| crystal | symmetry | case | method | remark | result | measured |
|---|---|---|---|---|---|---|
| HfScNi2Al10 | I4/mmm | - | DFT-PBEsol | - | density of states within about 0.4 eV of the Fermi energy 0.356 states/eV per atom | - |
| C2GeSi7 | R3m | neutral point defect C_i, 30-atom cell | rev-vdW-DF2 | - | density of states within about 0.4 eV of the Fermi energy 0.130 states/eV per atom | - |
| Cu9In2Sc | C2/m | neutral point defect H_i, 36-atom cell, from the pure elements | hybrid DFT (HSE06) | doubtful: it includes the strain energy of another functional's geometry | defect formation enthalpy ΔHf 0.11 eV | - |
| PRbZn (11-20) | P63/mmc | 4.1 Å film | DFT (r2SCAN) | - | IP 3.07 eV | - |
| Cu10Sn3 | P63/m | Cd substituting for Sn, 1 in 6 | r2SCAN+rVV10 | doubtful | substitution energy -0.05 eV | - |
| Cu2Mg4Zn (0001) | R-3m | 14.1 Å film | DFT (LDA) | doubtful: it includes the strain energy of another functional's geometry | surface energy γ 0.96 J/m2 | - |
| SnSi2Ge3 | P-4m2 | Sb substituting for Ge (site 2 of 4), 1 in 12 | r2SCAN+SOC | - | substitution energy 0.98 eV | - |
| GaAlSe3 | - | neutral Se vacancy (next to 2 Al and 1 Ga) in a sheet, 60-atom cell | hybrid DFT (HSE06) | - | calculated largest gap near EF 2.188 eV; calculated E_gap (HOMO-LUMO) 2.188 eV | - |
| HfFePtAl | F-43m | Ga substituting for Al, 1 in 8 | DFT (r2SCAN) | - | unit-cell edge length a 6.239 Å; average distance from the dopant site to its 8 nearest neighbors 2.719 Å; ΔV/V (per-atom volumes) 0.049 % | - |
| FrMnBr3 | P63/mmc | (10-10) surface, 13.2 Å film | DFT (r2SCAN) | not the ground state | net magnetization 1.00 μB per atom | - |
| CrV3 | C2/m | - | DFT (r2SCAN) | - | calculated E_gap 0.00 eV | - |
| Ba4Fe3O12Pb | Im-3m | point defect Ca_Ba, 1 in 8 | hybrid DFT (HSE06) | - | total spin magnetic moment of the cell 24 Bohr magnetons; largest single-site spin moment (m_max) 3.655 Bohr magnetons | - |
| Sc6AlN7 | Immm | Hf substituting for Sc (site 2 of 3), 16.7% Hf | hybrid DFT (HSE06) | - | calculated largest gap near EF 0.817 eV; calculated E_gap (HOMO-LUMO) 0.000 eV | - |
| Ta2W3 | R-3m | - | r2SCAN+SOC | - | density of states within about 0.2 eV of the Fermi energy 0.416 states/eV per atom | - |
| Au2GaTe3 (010) | Cc | 13.1 Å film | DFT (r2SCAN) | - | surface energy γ 0.30 J/m2 | - |
| delta-Pd2Al3 | P-3m1 | Ag substituting for Pd, 1 in 18 | DFT-PBEsol | - | substitution energy 1.72 eV | - |
| BaIr2 (001) | P4332 | 5.0 Å film | TASK | - | IP 2.63 eV | - |
| CoCu8FePt6 | P-1 | - | hybrid DFT (HSE06) | - | density of states within about 0.4 eV of the Fermi energy 0.251 states/eV per atom; spin polarization near EF -3.77 %; largest single-site spin moment (m_max) 3.458 Bohr magnetons | - |
| NbRu3 (0001) | P63/mmc | 8.7 Å film | HSEsol | - | density of states within about 0.2 eV of the Fermi energy 0.728 states/eV per atom | - |
| cadmium sulfide (010) | Pmmn | 19.1 Å film | SCAN | - | calculated E_gap 1.76 eV | bulk CdS (P63mc): band gap = 2.42 eV (bulk) |
| AgAl4Co6Rh5 | Cm | - | hybrid DFT (HSE06) | - | calculated E_gap 0.00 eV | - |
| B2Ba2CdO6 (100) | C2/m | 4.2 Å film | r2SCAN+D3(BJ)+SOC | - | calculated E_gap 2.56 eV | - |
| hexagonal GaInO3 | P63/mmc | point defect Ir_Ga, 1 in 6 | DFT-PBEsol | doubtful: the moment doesn't fit the electron count, so bands are partly filled on this k-mesh | total spin magnetic moment of the cell 1.5 Bohr magnetons; largest single-site spin moment (m_max) 0.738 Bohr magnetons | - |
| Mn2Ga2Sn | - | (0001) film, about 15 Å thick (on the ordered crystal's own axes), with Al for the outermost Ga | PBEsol+DMFT | - | largest lasting magnetic moment of any d shell in the paramagnetic regime 2.719 Bohr magnetons; maximum short-time (τ = 0) d-shell moment 3.066 Bohr magnetons | - |